| Compound | Symmetry | Theory | Result |
|---|---|---|---|
| tetragonal GdNiBC | P4/nmm, No. 129 | r²SCAN | local magnetic moment on Gd 6.92 Bohr magnetons; local magnetic moment on C -0.06 Bohr magnetons |
| hexagonal La5InSn3 | P63/mcm, No. 193 | r²SCAN | local magnetic moment on In 0.13 Bohr magnetons; local magnetic moment on Sn -0.05 Bohr magnetons |
| rhombohedral SrAg2MnCl6 | R-3, No. 148 | r2SCAN+U+rVV10 | local magnetic moment on Mn 4.51 Bohr magnetons |
| hexagonal Y2MnCo3 | P63/mmc, No. 194 | r²SCAN | local magnetic moment on Y -0.36 Bohr magnetons; local magnetic moment on Mn 3.44 Bohr magnetons; local magnetic moment on Co 1.77 Bohr magnetons |
| W5MoCr4 | P4/mmm | r²SCAN | local magnetic moment on Mo 0.06 Bohr magnetons |
| orthorhombic Sc2Co2Si | Immm, No. 71 | r²SCAN | local magnetic moment on Sc -0.26 Bohr magnetons; local magnetic moment on Co 1.06 Bohr magnetons |
| trigonal Ba3Zn2NpO9 | P-3m1, No. 164 | r²SCAN | local magnetic moment on Zn 0.07 Bohr magnetons |
| NiRh4Zn2Sn | P4/mmm | r²SCAN | local magnetic moment on Ni 1.21 Bohr magnetons; local magnetic moment on Rh 0.34 Bohr magnetons |